First-principles data

HSE06@PBE run on triclinic HfZr3S8 (space group #1), neutral F_{i} center, 24-atom cell finished: calculated ε(lowest unoccupied) − ε(highest occupied) = 0.791 eV, net spin magnetisation per cell = 0.994 Bohr magnetons, maximum local spin moment = 0.155 Bohr magnetons
PBEsol run on monoclinic HfTi2N3 (space group #15) finished: E_form = -1.9 eV/atom
LDA run on tetragonal MoNbO4 (space group #113) finished: E_form = -2.7 eV/atom
HSE03 run on SnO2 (space group Pbca), (010) surface, 4.8 Å film finished: EA = 5.6 eV [experiment: SnO2 (P42/mnm): electron affinity = 4.8 eV]